| Crystal | Space group | System | Functional | Remark | Result |
|---|---|---|---|---|---|
| ordered Nb₃Al₀.₅Ga₀.₅ | Pm3̄, cubic | in the unit cell of Nb₆AlSn | r2SCAN | - | mean nearest-neighbour distance 2.676 angstrom; average Ga-site bond length (12 nearest neighbors) 2.936 angstrom |
| GaYO₃ | Pm3̄m, cubic | - | BEEF-vdW | - | conduction-band effective mass 0.53 m0 |
| FeScC₂ | Amm2, orthorhombic | (001) in-plane biaxial strain of +1.6%, no out-of-plane cell relaxation | PBEsol | - | orbital part of the moment on the most strongly magnetic element 0.028 Bohr magnetons; ΔE vs. the undeformed cell 6.458 meV atom⁻¹; average in-plane stress (tensile positive) 6.239 GPa |
| BiNaS₂ | I4₁/amd, tetragonal | - | PET-OMAD-S (machine-learned potential) | - | energy relative to the R3̄m phase 20.83 meV atom⁻¹ |
| Pb4Sn3S7 | Imm2 | - | HSE06 | - | computed lowest direct bandgap 0.230 eV |
| Sc₂GaN₃ | Cmcm, orthorhombic | Cmcm-type order, 67% pairs of dissimilar atoms | r2SCAN | - | mass density 4.400 g/cm^3; mean nearest-neighbour distance 2.040 angstrom; cell length a 3.565 angstrom; unit-cell edge length b 18.92 angstrom; lattice constant c 4.513 angstrom |
| Zn₄Li₁₀O₉ | P4₂/nmc, tetragonal | under biaxial strain of +1.5% in the (001) plane | PBEsol | - | conduction-band effective mass 0.49 m0 |
| GaHf₄Se₈ | F4̄3m, cubic | - | TPSS | doubtful: it includes the strain energy of another functional's geometry | formation energy from the elements -1.20 eV atom⁻¹ |